1. Ba2Au (I4/mcm), (100) surface, 3.9 Å film: HSE work function 2.13 eV
2. CrMoWC3 (No. 156), (11-20) face, 5.7 Å slab: HSE work function 4.46 eV
3. GaY6As2 (No. 189), (10-10) face, 20.3 Å slab: r²SCAN work function 2.95 eV
4. Ca2RhGeSn (No. 12), (010) face, 6.6 Å slab: GGA-PBEsol work function 3.62 eV
5. W4VTa (No. 123), (110) face, 6.7 Å slab: GGA-PBEsol work function 4.90 eV
6. MnCo2Se6 (C2/m), sheet, 2 layers: r2SCAN+rVV10 work function 5.63 eV
7. Al2Fe3Ge (No. 194), (10-10) face, 4.2 Å slab: DFT-LDA work function 4.42 eV
8. NiPdPtFe (No. 119), (100) face, 3.8 Å slab: GGA-PBEsol work function 5.03 eV
9. CuAg5 (No. 38), (010) face, 5.6 Å slab: HSE12 work function 4.07 eV
10. GaTi2 (No. 63), (001) face, 6.8 Å slab: HSE work function 4.34 eV
11. Au5Ta (No. 189), (10-10) face, 17.1 Å slab: HSE work function 5.21 eV
12. Ba2PtCuZn6 (R-3m), (11-20) surface, 9.9 Å film: r2SCAN-L work function 3.26 eV
13. In3Ag8 (No. 12), (100) face, 9.0 Å slab: r2SCAN+D3(BJ)-ATM+SOC work function 4.11 eV
14. Bi2U (No. 129), (001) face, 8.8 Å slab: rVV10 (remark: not the ground state) work function 4.47 eV
15. SnCuPd4 (No. 12), (010) face, 8.6 Å slab: DFT-LDA work function 4.63 eV
16. CuNiMo (No. 187), (11-20) face, 10.2 Å slab: HSE work function 4.64 eV
17. CoRu2 (No. 164), (0001) face, 18.9 Å slab: r²SCAN (remark: doubtful) work function 5.21 eV
18. Pd4RuSc5 (No. 123), (110) face, 4.6 Å slab: BEEF-vdW work function 3.70 eV
19. ordered Ba0.5Ca0.5Ni2Ge (No. 187), (11-20) face, 8.1 Å slab: HSE12s work function 3.16 eV
20. D024 ZrPt3 (P63/mmc), (0001) surface, 6.9 Å film: r2SCAN+D3(BJ)+SOC work function 5.03 eV
21. InCuAuY, thin film exposing the (110) face, ~10 Å thick, outermost Au replaced by Ag: HSE work function 3.93 eV
22. Ni6Sc2Si (No. 12), (100) face, 8.3 Å slab: GGA-PBEsol work function 4.09 eV
23. ZnCuPt2Sc4, thin film exposing the (11-20) face, ~9 Å thick ({110} of the parent cubic lattice): HSE work function 3.70 eV
24. InAlSb2 (Cm), (010) surface, 11.2 Å film: GGA-PBEsol work function 4.36 eV
25. SnAgBa (No. 129), (100) face, 9.7 Å slab: BEEF-vdW work function 3.22 eV
26. YAuIn (P-62m), (10-10) surface, 6.6 Å film: DFT-LDA work function 3.16 eV
27. SnTe5 (No. 10), (100) face, 16.4 Å slab: r²SCAN work function 5.26 eV
28. LaSb, thin film exposing the (110) face, ~15 Å thick, outermost La replaced by Y: GGA-PBEsol work function 3.91 eV
29. AlAuNiZr (No. 164), (10-10) face, 11.0 Å slab: GGA-PBEsol work function 3.92 eV
30. PdZr6Se2, thin film exposing the (10-10) face, thickness ≈ 13 Å, indices referred to the ordered cell, Sn substituted for the outermost Zr: GGA-PBEsol work function 4.35 eV
31. Mo4W2Nb (No. 107), (100) face, 7.9 Å slab: GGA-PBEsol work function 4.10 eV
32. TbRh2B2C (I4/mmm), (100) surface, 3.8 Å film: GGA-PBEsol work function 4.21 eV